[PBEsol on HSE06 geometries] monoclinic ZrO₂, nitrogen-titanium pair (N_{O}–Ti_{Zr}), charge 0, spin 1/2, on the O site with 3 Zr at a mean 2.09 Å, about C1 symmetry, nucleus: Ti with 6 O at 1.86 to 2.35 Å and 1 N at 1.96 Å, part of the defect, 1.96 Å from the atom with the most spin (remark: not checked against measurements; this charge is never the stable one): e²qQ/h of ⁴⁷Ti = -31.1 MHz
[PBEsol on HSE06 geometries] monoclinic HfO2 (P21/c), Ca on Hf's site next to Ti on Hf's site, charge -1, spin 1/2, about C1 symmetry, nucleus: Ti with 6 O at 1.84 to 2.16 Å, part of the defect, 2.78 Å from the atom with the most spin (remark: not checked against measurements; this charge is never the stable one): e²qQ/h of ⁴⁷Ti = -20.2 MHz
[r2SCAN on HSE06 geometries] anatase TiO₂, aluminum-nitrogen pair (Al_{Ti}–N_{O}), charge +1, spin 1/2, about Cs symmetry, nucleus: Ti with 5 O at 1.87 to 2.02 Å and 1 N at 1.95 Å, 1.95 Å from the atom with the most spin: e²qQ/h of ⁴⁷Ti = 30.9 MHz, Voronoi atomic spin population ρ = 0.011 electrons